ZrCoP₂ (P4/nmm) / SevenNet-0 (machine-learned potential) (remark: without LO-TO splitting) / ω_max(Γ) 373 cm-1